Computed values

| Crystal | Symmetry | Functional | Result |
|---|---|---|---|
| tetragonal B2Be2Ta | I4/mmm | r²SCAN | ρ 8.53 g/cm³; crystal binding energy relative to isolated atoms 6.01 eV atom⁻¹; DOS at E_F 0.27 per eV per atom |
| cubic LiNiSb | F-43m | r²SCAN | cell volume per atom 16.8 Å3/atom |
| tetragonal As2BaNa2 | I4/mmm | HSE | calculated VBM–CBM gap 0.10 eV |
| hexagonal O3RbRu | P63/mmc | r²SCAN | cell volume per atom 16.4 Å3/atom |